Calculated properties

## BiIrO4 (C2/c)
r²SCAN results
field gradient Vzz (Ir): 16.8 ×10²¹ V/m²
field gradient's asymmetry (Ir): 0.58

## Hg3Al2Se6 (R3)
r²SCAN+rVV10 results
field gradient Vzz (Hg): -18.9 ×10²¹ V/m²
field gradient's asymmetry (Hg): 0.46
quadrupole coupling size (Hg): 177 MHz
highest NQR line (Hg): 91.4 MHz

## CaLaAuTe3 (P2_1/m)
r²SCAN+rVV10 results
field gradient Vzz (Au): 10.6 ×10²¹ V/m²
field gradient's asymmetry (Au): 0.40
quadrupole coupling size (Au): 140 MHz
highest NQR line (Au): 71.9 MHz

## Ba2Zn (Cmc2_1)
r²SCAN results
field gradient Vzz (Zn): -2.38 ×10²¹ V/m²
field gradient's asymmetry (Zn): 0.88
quadrupole coupling size (Zn): 7.01 MHz
highest NQR line (Zn): 1.89 MHz

## TaMnIrPt (Pmmm)
r²SCAN results
field gradient Vzz (Ir): -2.87 ×10²¹ V/m²
field gradient's asymmetry (Ir): 0.43
quadrupole coupling size (Ir): 56.5 MHz
highest NQR line (Ir): 29.1 MHz

## Ca2PtZn5 (Cmcm)
r²SCAN results
field gradient Vzz (Pt): 22.5 ×10²¹ V/m²
field gradient's asymmetry (Pt): 0.45

## Hf2AuB2 (Cmmm)
r²SCAN results
field gradient Vzz (Hf): 5.67 ×10²¹ V/m²
field gradient's asymmetry (Hf): 0.83
quadrupole coupling size (Hf): 462 MHz
field gradient Vzz (Au): -5.57 ×10²¹ V/m²
field gradient's asymmetry (Au): 0.02

## Co4Pt (I4/m)
r²SCAN results
field gradient Vzz (Co): 0.58 ×10²¹ V/m²
field gradient's asymmetry (Co): 0.01
quadrupole coupling size (Co): 5.94 MHz
field gradient Vzz (Pt): 2.51 ×10²¹ V/m²
field gradient's asymmetry (Pt): 0.00